Calculated properties

Calculations on the (1 1 0) facet of CdHgTe2 (space group I-42d, tetragonal) (9.2 Å film) with DFT-HSE06 yield a calculated band gap of 1.66 eV.
With DFT-r2SCAN, we obtain for substitutional lead on the calcium site (site 1 of 3) in Ca5S8Y3 (space group R-3m, rhombohedral) (1 in 10) a length of lattice vector a of 7.956 Å, a lattice parameter c of 19.58 Å, an avg. dopant–NN distance (6 neighbors) of 2.886 Å and a change in cell volume per atom of 1.248 %.